DFT results

monoclinic W$_3$AgO$_8$ (C2/m); DFT (r2SCAN) (remark: doubtful: it includes the strain energy of another functional's geometry); formation energy -1.78 eV per atom
SrEuAu4Sn4 (P4mm); DFT-PBEsol; formation energy -0.59 eV per atom